DFT-r2SCAN gives NiFe₂Co₃P₄ (space group Pmm2) (remark: doubtful: it includes the strain energy of another functional's geometry) a ΔE_mix vs. Pmm2 Co₃Ni₃P₄ and Pmm2 Co₃Fe₃P₄ of -7.459 meV per atom.